Simulation summary

Compound; Space group; System; Functional; Remark; Formation energy [eV per atom]; observed
orthorhombic Sn2Al2GaRhSc3; Amm2; -; PET-OMat-S (machine-learned potential); -; -0.69; -
orthorhombic MnFe5GeGa; Amm2; -; PBEsol; -; -0.12; -
monoclinic Ge2Sb3O10; C2/m; -; SevenNet-l3i5 (machine-learned potential); -; -1.30; -
orthorhombic Au2CuCo2Hf3; Ama2; -; HSE06; doubtful: it includes the strain energy of another functional's geometry; -0.28; -
orthorhombic Ag4ScY; Cmmm; -; HSE06; doubtful: it includes the strain energy of another functional's geometry; -0.32; -
In2Ga4PAs5; P3m1; -; MACE-MPA-0 (machine-learned potential); -; -0.30; -
tetragonal Sn2MoNb5; P-4m2; -; HSE06; -; -0.25; -
α-SnO; -; two-dimensional crystal, 1L; r2SCAN+D3(BJ); -; -1.32; -
CuInSe2; I-42m; -; r2SCAN; -; -0.48; CuInSe2 (I-42d): formation enthalpy = -200 kJ/mol, or -0.52 eV/atom
tetragonal AlRu2Si; P4/mmm; -; PET-OMAD-S (machine-learned potential); -; -0.75; -
hexagonal ZnPtBa; P63/mmc; -; PBEsol; -; -0.60; -
tetragonal Zn2AgMg5; I4/mcm; -; WC; doubtful: it includes the strain energy of another functional's geometry; -0.10; -